Simulation summary

[MACE-MPA-0 (machine-learned potential)] Y₂GaSn₂As in Amm2, -2.4% [100] uniaxial strain: energy relative to the unstrained cell = 3.737 meV/atom, uniaxial stress, positive in tension = -2.134 GPa
[MACE-MPA-0 (machine-learned potential)] diiron trioxide (Fe₂O₃) in R3̄c, +1.5% biaxial (101̄0) strain at constant perpendicular cell length: energy relative to the unstrained cell = 6.236 meV/atom, mean in-plane stress, positive in tension = 6.132 GPa
[SevenNet-0 (machine-learned potential)] LaThW₂B₈ in Amm2, under biaxial strain of -1.5% in the (001) plane: energy relative to the unstrained cell = 4.521 meV/atom, mean in-plane stress, positive in tension = -4.381 GPa
[SevenNet-0 (machine-learned potential)] ordered Cd₀.₄Zn₀.₆S₀.₆Se₀.₄ in R3m, +1.6% biaxial (0001) strain at constant perpendicular cell length: energy relative to the unstrained cell = 4.824 meV/atom, mean in-plane stress, positive in tension = 1.947 GPa
[GGA-PBEsol] AgCuAl in C2/m, +3% biaxial strain in the (001) plane, other dimensions held (remark: doubtful): energy relative to the unstrained cell = 20.43 meV/atom
[PET-OMAD-S+D3(BJ) (machine-learned potential)] Zr3N2O3 in Cmc21, -2.25% biaxial strain in the (001) plane, other dimensions held: energy relative to the unstrained cell = 21.27 meV/atom, mean in-plane stress, positive in tension = -11.41 GPa
[GFN1-xTB (tight binding)] ordered WS₀.₅Se₁.₅ in P6̄m2, -1% [112̄0] uniaxial strain: energy relative to the unstrained cell = 1.093 meV/atom, uniaxial stress, positive in tension = -1.931 GPa
[PET-OMat-S (machine-learned potential)] ordered ZrW₀.₅Mo₁.₅N₃ in P3m1, +2% biaxial (112̄0) strain at constant perpendicular cell length: energy relative to the unstrained cell = 19.63 meV/atom, mean in-plane stress, positive in tension = 13.87 GPa
[GGA-PBEsol] spinel magnesium gallium oxide in Fd3̄m, under biaxial strain of -2% in the (001) plane: energy relative to the unstrained cell = 5.812 meV/atom, mean in-plane stress, positive in tension = -4.369 GPa
[EAM (force field)] PdAu4 in C2/m, -3% biaxial strain in the (010) plane: energy relative to the unstrained cell = 16.44 meV/atom, mean in-plane stress, positive in tension = -5.055 GPa
[Stillinger-Weber (force field)] Zn3SSeTe in P3m1, +1.5% biaxial strain in the (0001) plane: energy relative to the unstrained cell = 6.089 meV/atom, mean in-plane stress, positive in tension = 2.624 GPa
[MEAM (force field)] α-Ti in P63/mmc, +2.4% biaxial strain in the (0001) plane, other dimensions held: energy relative to the unstrained cell = 14.79 meV/atom, mean in-plane stress, positive in tension = 5.289 GPa
[PET-OMat-S (machine-learned potential)] Au₂PbS₃ in Cc, +1% [010] uniaxial strain (remark: doubtful): energy relative to the unstrained cell = 0.087 meV/atom, uniaxial stress, positive in tension = 0.079 GPa
[PET-MAD-S 1.6 (machine-learned potential)] Na₅InSe₂S₂ in P2₁, +1% [001] uniaxial strain: energy relative to the unstrained cell = 0.156 meV/atom, uniaxial stress, positive in tension = 0.206 GPa
[MACE-MPA-0 (machine-learned potential)] AlTiNbO₆ in P4₂nm, uniaxial strain ∥ [110]: +3%, transverse dimensions constant: energy relative to the unstrained cell = 10.90 meV/atom, uniaxial stress, positive in tension = 10.42 GPa
[GFN1-xTB (tight binding)] GaAl₂P₃ in Cc, under biaxial strain of +1.2% in the (010) plane: energy relative to the unstrained cell = 2.707 meV/atom, mean in-plane stress, positive in tension = 1.658 GPa
[MEAM (force field)] bcc Fe in Im-3m, +2% biaxial strain in the (001) plane: energy relative to the unstrained cell = 6.512 meV/atom, mean in-plane stress, positive in tension = 4.415 GPa
[GGA-PBE] NbWTe₄, atomically thin sheet, biaxially strained in plane by +1%: energy relative to the unstrained cell = 1.907 meV/atom, mean in-plane stress, positive in tension = 0.760 N/m
[r²SCAN] ordered Cd₀.₅Zn₀.₅Se₀.₇₅Te₀.₂₅ in Cm, under biaxial strain of -4.5% in the (001) plane (remark: doubtful): energy relative to the unstrained cell = 27.11 meV/atom
[MACE-MPA-0+D3(BJ) (machine-learned potential)] Cu₈O₃S in P4̄2m, -1% [110] uniaxial strain: energy relative to the unstrained cell = -0.020 meV/atom, uniaxial stress, positive in tension = 0.347 GPa
[MACE-MPA-0 (machine-learned potential)] HgZn3S3Te in Cm, -0.75% uniaxial strain along [001]: energy relative to the unstrained cell = 0.208 meV/atom, uniaxial stress, positive in tension = -0.371 GPa
[PET-OMat-S (machine-learned potential)] copper(I) chromite (CuCrO₂) in C2/m, +2.4% [001] uniaxial strain (remark: doubtful): energy relative to the unstrained cell = 3.387 meV/atom, uniaxial stress, positive in tension = 4.888 GPa
[rSCAN] SiGe in Pmma, +3.6% uniaxial strain along [001] (remark: doubtful: it includes the strain energy of another functional's geometry): energy relative to the unstrained cell = 15.52 meV/atom
[Stillinger-Weber (force field)] ordered ZnS₀.₈Te₀.₂ in I4̄m2, under biaxial strain of -1.5% in the (001) plane: energy relative to the unstrained cell = 3.867 meV/atom, mean in-plane stress, positive in tension = -1.854 GPa
[GGA-PBE] KMgAs in P4/nmm, under biaxial strain of +1.5% in the (100) plane: energy relative to the unstrained cell = 2.232 meV/atom, mean in-plane stress, positive in tension = 0.857 GPa
[LDA] TaNbC in P-3m1, +1.5% biaxial strain in the (11-20) plane, other dimensions held: energy relative to the unstrained cell = 11.30 meV/atom, mean in-plane stress, positive in tension = 8.680 GPa
[LDA] mercury dibromide (HgBr₂) in P4₂/nmc, under biaxial strain of -2% in the (001) plane: energy relative to the unstrained cell = 1.347 meV/atom, mean in-plane stress, positive in tension = -0.360 GPa
[GGA-PBE] SrSnO3 in Imma, -0.75% biaxial strain in the (001) plane: energy relative to the unstrained cell = 1.371 meV/atom, mean in-plane stress, positive in tension = -1.994 GPa
[r²SCAN] w-boron nitride in P6₃mc, +2% [0001] uniaxial strain: energy relative to the unstrained cell = 7.380 meV/atom, uniaxial stress, positive in tension = 19.55 GPa
[CHGNet 0.3.0 (machine-learned potential)] ordered W₀.₅Mo₀.₅S₂, atomically thin sheet, uniaxial strain εyy = +1%, y in-plane and ⊥ shortest lattice vector: energy relative to the unstrained cell = 0.448 meV/atom, uniaxial stress, positive in tension = 0.472 N/m
[EAM (force field)] cobalt metal (Co) in Fm3̄m, -1% [110] uniaxial strain: energy relative to the unstrained cell = 0.874 meV/atom, uniaxial stress, positive in tension = -2.535 GPa
[PET-OMat-S (machine-learned potential)] cadmium difluoride (CdF₂), atomically thin sheet, biaxially strained in plane by +1%: energy relative to the unstrained cell = 1.291 meV/atom, mean in-plane stress, positive in tension = 0.549 N/m